The Be_B–Be_B pair in h-BN (P63/mmc) (at the measured lattice, charge -1, spin 1/2, about C2 symmetry, nucleus: B with 3 N at 1.41 to 1.44 Å, 1.41 Å from the atom with the most spin) was studied in HSE06 (remark: in a test radical the isotropic part was over 25% off the all-electron value), where its boron-11 hyperfine tensor eigenvalue closest to zero equals -17.2 MHz, its principal ¹¹B hyperfine coupling constant with the second-largest absolute value equals -26.9 MHz, its ¹¹B hyperfine tensor eigenvalue of largest magnitude equals -27.8 MHz and its core-polarization contribution to the ¹¹B isotropic hyperfine coupling constant equals 1.69 MHz.